Zr2PdGe in P21/m, (100) surface, slab: large / the study of adsorption in BEEF-vdW (on RPBE's structures) / spread of the adsorption energy of C over BEEF-vdW's ensemble: 0.26 eV / spread of the adsorption energy of CH3 over BEEF-vdW's ensemble: 0.16 eV / spread of the adsorption energy of C less that of CH3 over BEEF-vdW's ensemble: 0.29 eV